Computed values

| crystal | space group | system | functional | lattice thermal conductivity κL [W m-1 K-1] | κ_lat without phonon-isotope scattering [W m-1 K-1] | lattice thermal conductivity including grain-boundary scattering (100 nm grains) [W m-1 K-1] | lattice component of thermal diffusivity [mm²/s] | heat capacity at constant volume (Cv) [MJ/(m³ K)] | heat-capacity-weighted relative anharmonic linewidth (% of phonon frequency) |
|---|---|---|---|---|---|---|---|---|---|
| Ba1 Mn2 O8 P2 | No. 148 | T = 300 K | r2SCAN+U | 2.3 | 2.3 | 1.9 | 1.0 | 2.29 | 2.7 |